Simulation summary

Within r²SCAN, BeInAlSe2S2 (space group C2) is found to have a mean nearest-neighbour (NN) distance of selenium for a coordination number of 3 of 2.410 Å and a mean nearest-neighbour (NN) distance of sulfur for a coordination number of 3 of 2.295 Å. Within r2SCAN+rVV10, ordered GeSe<sub>0.5</sub>S<sub>0.5</sub> (space group Cm, no. 8) is found to have a mean nearest-neighbour (NN) distance of selenium for a coordination number of 3 of 2.543 Å and a mean nearest-neighbour (NN) distance of sulfur for a coordination number of 3 of 2.423 Å. Within r²SCAN, SnSrLi<sub>2</sub>Te<sub>3</sub>Se (space group Cm, no. 8) is found to have a mean nearest-neighbour (NN) distance of selenium for a coordination number of 3 of 2.577 Å and a mean nearest-neighbour (NN) distance of tellurium for a coordination number of 3 of 2.799 Å. Within r2SCAN+D3(BJ), Ga<sub>2</sub>In<sub>2</sub>SeS<sub>2</sub>Te (space group Cm, no. 8) is found to have a mean nearest-neighbour (NN) distance of selenium for a coordination number of 3 of 2.582 Å and a mean nearest-neighbour (NN) distance of sulfur for a coordination number of 3 of 2.452 Å. Within r²SCAN, KLi2SbSeS3 (space group Cm) is found to have a mean nearest-neighbour (NN) distance of selenium for a coordination number of 3 of 2.600 Å and a mean nearest-neighbour (NN) distance of sulfur for a coordination number of 3 of 2.478 Å. Within r2SCAN+D3(BJ), TaHf<sub>3</sub>S<sub>6</sub>Se<sub>2</sub> (space group C2/m, no. 12) is found to have a mean nearest-neighbour (NN) distance of selenium for a coordination number of 3 of 2.642 Å. Within r²SCAN, Sn<sub>2</sub>WZrSe<sub>8</sub> (space group C2/m, no. 12) is found to have a mean nearest-neighbour (NN) distance of selenium for a coordination number of 3 of 2.691 Å. monoclinic Ga₂SSeTe (space group Cc) was studied in r²SCAN, where its mean nearest-neighbour (NN) distance of selenium for a coordination number of 3 equals 2.454 Å and its mean nearest-neighbour (NN) distance of sulfur for a coordination number of 3 equals 2.335 Å. Within r²SCAN, Al<sub>2</sub>MgSeS<sub>3</sub> (space group Cm, no. 8) is found to have a mean nearest-neighbour (NN) distance of selenium for a coordination number of 3 of 2.451 Å and a mean nearest-neighbour (NN) distance of sulfur for a coordination number of 3 of 2.332 Å. ZrHf<sub>2</sub>S<sub>2</sub>Se<sub>4</sub> (space group C2/m, no. 12) was studied in r2SCAN+D3(BJ), where its mean nearest-neighbour (NN) distance of selenium for a coordination number of 3 equals 2.678 Å. InCd<sub>2</sub>KTeSe<sub>3</sub> (space group Cm, no. 8) was studied in r²SCAN, where its mean nearest-neighbour (NN) distance of selenium for a coordination number of 3 equals 2.660 Å and its mean nearest-neighbour (NN) distance of tellurium for a coordination number of 3 equals 2.862 Å. Within HSE, Cs2Au2Zn2TeSe3 (space group Cm) is found to have a mean nearest-neighbour (NN) distance of selenium for a coordination number of 3 of 2.487 Å and a mean nearest-neighbour (NN) distance of tellurium for a coordination number of 3 of 2.664 Å. ordered HgTe<sub>0.25</sub>Se<sub>0.75</sub> (space group Pm, no. 6) was studied in r2SCAN+D3(BJ), where its mean nearest-neighbour (NN) distance of selenium for a coordination number of 3 equals 2.618 Å and its mean nearest-neighbour (NN) distance of tellurium for a coordination number of 3 equals 2.757 Å. Within HSE, Rb2YScSeS3 (space group Pm) is found to have a mean nearest-neighbour (NN) distance of selenium for a coordination number of 3 of 2.788 Å and a mean nearest-neighbour (NN) distance of sulfur for a coordination number of 3 of 2.705 Å. Within r2SCAN+D3(BJ), AgC2SeSO6F6 (space group P1) is found to have a mean nearest-neighbour (NN) distance of selenium for a coordination number of 3 of 1.636 Å. PtHf<sub>2</sub>Se<sub>4</sub>Te<sub>2</sub> (space group Cm, no. 8) was studied in r2SCAN+D3(BJ), where its mean nearest-neighbour (NN) distance of selenium for a coordination number of 3 equals 2.613 Å. Within r²SCAN, InAuTeSe (space group P1, no. 1) is found to have a mean nearest-neighbour (NN) distance of selenium for a coordination number of 3 of 2.621 Å. Within HSE06+D3, As4Se3SBr4 (space group Cm) is found to have a mean nearest-neighbour (NN) distance of selenium for a coordination number of 3 of 2.580 Å and a mean nearest-neighbour (NN) distance of sulfur for a coordination number of 3 of 2.437 Å. Within HSE, SnZn<sub>2</sub>Se<sub>2</sub>S<sub>2</sub> (space group C2, no. 5) is found to have a mean nearest-neighbour (NN) distance of selenium for a coordination number of 3 of 2.495 Å and a mean nearest-neighbour (NN) distance of sulfur for a coordination number of 3 of 2.380 Å. Within r2SCAN+rVV10, MoWTeSe<sub>3</sub> (space group Pm, no. 6) is found to have a mean nearest-neighbour (NN) distance of selenium for a coordination number of 3 of 2.535 Å and a mean nearest-neighbour (NN) distance of tellurium for a coordination number of 3 of 2.708 Å. Within GGA-PBEsol, ZnMgGeSeS<sub>3</sub> (space group P1, no. 1) is found to have a mean nearest-neighbour (NN) distance of selenium for a coordination number of 3 of 2.468 Å. Within r²SCAN, Sc<sub>3</sub>K<sub>3</sub>Se<sub>2</sub>STe<sub>3</sub> (space group Cm, no. 8) is found to have a mean nearest-neighbour (NN) distance of selenium for a coordination number of 3 of 2.780 Å and a mean nearest-neighbour (NN) distance of sulfur for a coordination number of 3 of 2.655 Å. ordered Sn<sub>2</sub>Se<sub>0.5</sub>S<sub>2.5</sub> (space group Pm, no. 6) was studied in r2SCAN+rVV10, where its mean nearest-neighbour (NN) distance of selenium for a coordination number of 3 equals 2.712 Å and its mean nearest-neighbour (NN) distance of sulfur for a coordination number of 3 equals 2.683 Å. Within GGA-PBEsol, Fr2Au6Se3S (space group Cm) is found to have a mean nearest-neighbour (NN) distance of selenium for a coordination number of 3 of 2.440 Å and a mean nearest-neighbour (NN) distance of sulfur for a coordination number of 3 of 2.323 Å.